{"formula": "SrCaGe", "sg": "Pnma", "case": "at 600 K", "xc": "r²SCAN", "lattice thermal conductivity within one 100 nm grain (a) [W/(m K)]": 0.77, "lattice thermal conductivity within one 100 nm grain (b) [W/(m K)]": 0.86, "lattice thermal conductivity within one 100 nm grain (c) [W/(m K)]": 0.85}
{"formula": "SnCa₂S₄", "sg": "Cmmm, No. 65", "case": "600 K", "xc": "r2SCAN+rVV10", "lattice thermal conductivity within one 100 nm grain (a) [W/(m K)]": 2.0, "lattice thermal conductivity within one 100 nm grain (b) [W/(m K)]": 1.8, "lattice thermal conductivity within one 100 nm grain (c) [W/(m K)]": 3.4}
{"formula": "AlAgGeO₄", "sg": "I4̄, No. 82", "case": "600 K", "xc": "r²SCAN", "lattice thermal conductivity within one 100 nm grain (a) [W/(m K)]": 1.5, "lattice thermal conductivity within one 100 nm grain (b) [W/(m K)]": 1.5, "lattice thermal conductivity within one 100 nm grain (c) [W/(m K)]": 1.2}
{"formula": "MoO₃ (molybdic oxide)", "sg": "P6₃/m, No. 176", "case": "300 K", "xc": "r²SCAN", "lattice thermal conductivity within one 100 nm grain (a) [W/(m K)]": 0.98, "lattice thermal conductivity within one 100 nm grain (b) [W/(m K)]": 0.98, "lattice thermal conductivity within one 100 nm grain (c) [W/(m K)]": 6.8}
{"formula": "HfAg₂Cs₂S₄", "sg": "C222, No. 21", "case": "300 K", "xc": "r2SCAN+rVV10", "lattice thermal conductivity within one 100 nm grain (a) [W/(m K)]": 0.61, "lattice thermal conductivity within one 100 nm grain (b) [W/(m K)]": 0.35, "lattice thermal conductivity within one 100 nm grain (c) [W/(m K)]": 0.73}
{"formula": "MgO (magnesia)", "sg": "P6₃mc, No. 186", "case": "300 K", "xc": "r²SCAN", "lattice thermal conductivity within one 100 nm grain (a) [W/(m K)]": 53, "lattice thermal conductivity within one 100 nm grain (b) [W/(m K)]": 53, "lattice thermal conductivity within one 100 nm grain (c) [W/(m K)]": 43}
{"formula": "Hf2Te", "sg": "C2/m", "case": "at 600 K", "xc": "r²SCAN", "remark": "metallic, and in good metals electrons carry most of the heat; by r2SCAN, their part is 6.3 W/(m K) at 300 K; the lattice part leaves out scattering by electrons, so may be too high", "lattice thermal conductivity within one 100 nm grain (a) [W/(m K)]": 1.1, "lattice thermal conductivity within one 100 nm grain (b) [W/(m K)]": 1.7, "lattice thermal conductivity within one 100 nm grain (c) [W/(m K)]": 1.2}
{"formula": "BaGa4O7", "sg": "Pmn21", "case": "at 600 K", "xc": "r²SCAN", "lattice thermal conductivity within one 100 nm grain (a) [W/(m K)]": 0.93, "lattice thermal conductivity within one 100 nm grain (b) [W/(m K)]": 0.90, "lattice thermal conductivity within one 100 nm grain (c) [W/(m K)]": 1.0}
{"formula": "Hg2Mo2O7", "sg": "P-1", "case": "at 600 K", "xc": "r²SCAN", "lattice thermal conductivity within one 100 nm grain (a) [W/(m K)]": 1.6, "lattice thermal conductivity within one 100 nm grain (b) [W/(m K)]": 1.2, "lattice thermal conductivity within one 100 nm grain (c) [W/(m K)]": 1.5}
{"formula": "BaGeSiS₄", "sg": "P2₁/m, No. 11", "case": "300 K", "xc": "r2SCAN+rVV10", "lattice thermal conductivity within one 100 nm grain (a) [W/(m K)]": 1.2, "lattice thermal conductivity within one 100 nm grain (b) [W/(m K)]": 2.1, "lattice thermal conductivity within one 100 nm grain (c) [W/(m K)]": 0.86}
{"formula": "BaP₁₀", "sg": "Cmc2₁, No. 36", "case": "300 K", "xc": "r²SCAN", "lattice thermal conductivity within one 100 nm grain (a) [W/(m K)]": 4.2, "lattice thermal conductivity within one 100 nm grain (b) [W/(m K)]": 0.56, "lattice thermal conductivity within one 100 nm grain (c) [W/(m K)]": 1.4}
{"formula": "Ba₃MnTa₂O₉ (barium manganese tantalate)", "sg": "P3̄m1, No. 164", "case": "300 K", "xc": "r2SCAN+U", "lattice thermal conductivity within one 100 nm grain (a) [W/(m K)]": 3.6, "lattice thermal conductivity within one 100 nm grain (b) [W/(m K)]": 3.6, "lattice thermal conductivity within one 100 nm grain (c) [W/(m K)]": 2.9}